Computed values

At the CCSD(T)//ωB97X-D3(BJ) level, the gas-phase dissociative electron attachment e⁻ + CH3CO → CMe⁻ + O (parent molecule: acetyl radical) (remark: not checked against measurements) shows a reaction threshold energy from thermochemistry at 0 K of 7.24 eV.